First-principles data

compound & space group & case & theory & result \\
\hline
LaIrAl(101) surface & Pnma & - & learned potential, on a structure that it relaxed and DFT didn't & adsorption energy of H by a learned potential, on a structure that it relaxed and DFT didn't -0.71 eV; adsorption energy of CH3 by a learned potential, on a structure that it relaxed and DFT didn't 0.10 eV; adsorption energy of H less that of CH3 by a learned potential, on a structure that it relaxed and DFT didn't -0.81 eV \\
DyCuAs$_2$(112) surface & P4/nmm & - & learned potential, on a structure that it relaxed and DFT didn't & adsorption energy of H by a learned potential, on a structure that it relaxed and DFT didn't -0.30 eV; adsorption energy of CH3 by a learned potential, on a structure that it relaxed and DFT didn't 0.72 eV; adsorption energy of H less that of CH3 by a learned potential, on a structure that it relaxed and DFT didn't -1.02 eV \\
MgPtAl(001) surface & P4/nmm & - & learned potential, on a structure that it relaxed and DFT didn't & adsorption energy of H by a learned potential, on a structure that it relaxed and DFT didn't -0.21 eV; adsorption energy of CH3 by a learned potential, on a structure that it relaxed and DFT didn't 1.01 eV; adsorption energy of H less that of CH3 by a learned potential, on a structure that it relaxed and DFT didn't -1.22 eV \\
Hf2SnC MAX phase & P63/mmc & (0001) surface & learned potential, on a structure that it relaxed and DFT didn't & adsorption energy of H by a learned potential, on a structure that it relaxed and DFT didn't -1.48 eV \\
Ru$_2$Ga$_2$Al(001) surface & I4/mmm & - & learned potential, on a structure that it relaxed and DFT didn't & adsorption energy of H by a learned potential, on a structure that it relaxed and DFT didn't -0.05 eV; adsorption energy of CH3 by a learned potential, on a structure that it relaxed and DFT didn't 0.30 eV; adsorption energy of H less that of CH3 by a learned potential, on a structure that it relaxed and DFT didn't -0.35 eV \\